First-principles data

Formula & Space group & Case & Functional & Remark & Highest zone-center phonon [cm⁻¹] \\
\hline
Zr4InGa & I422 & - & PBEsol & without LO-TO splitting & 242 \\
ZrWMoN2 & Cc & - & PBEsol & without LO-TO splitting & 618 \\
thallium bismuth diselenide & R3m & - & optB88-vdW & without LO-TO splitting & 146 \\
Hg3SeTe2 & I-4m2 & -0.75% uniaxial strain along [100] & PBEsol & without LO-TO splitting & 149 \\